Simulation summary

1. Bi2OS2 (P4/nmm, No. 129): r2SCAN+rVV10 formation energy -0.79 eV atom⁻¹
2. BaCaH2I2 (P4mm): rev-vdW-DF2 formation energy -1.20 eV atom⁻¹
3. KSb5S8 (Pc, No. 7): r2SCAN+rVV10 formation energy -0.49 eV atom⁻¹
4. NaLi2TlCl6 (C2/m, No. 12): r2SCAN+rVV10 formation energy -1.62 eV atom⁻¹
5. MoPo2Te2 (P-6m2, No. 187): r2SCAN+rVV10 formation energy -0.06 eV atom⁻¹
6. Na6SnSb (P-6m2, No. 187): DFT (r2SCAN) formation energy -0.37 eV atom⁻¹
7. Sn3I8Cl12 (C2): r2SCAN+rVV10 formation energy -0.74 eV atom⁻¹
8. Li4P (I41/amd, No. 141): DFT (r2SCAN) formation energy -0.48 eV atom⁻¹
9. Yb2GaSi2 (P4/mbm, No. 127): DFT (r2SCAN) formation energy -0.62 eV atom⁻¹
10. AgLuTe2 (R-3m, No. 166): DFT (r2SCAN) formation energy -0.95 eV atom⁻¹
11. RbAu (Cmcm, No. 63): DFT (PBEsol) formation energy -0.17 eV atom⁻¹
12. In2TiO5 (Pnma, No. 62): DFT (r2SCAN) formation energy -2.40 eV atom⁻¹
13. TcRu2Si2 (I4mm): DFT (r2SCAN) formation energy -0.48 eV atom⁻¹
14. PbSb2S4 (R-3m, No. 166): rev-vdW-DF2 formation energy -0.35 eV atom⁻¹
15. RbHg2AsBr2 (P-4m2, No. 115): DFT (r2SCAN) formation energy -0.79 eV atom⁻¹
16. TlBiO2 (Pm, No. 6): hybrid DFT (HSE06) formation energy -0.88 eV atom⁻¹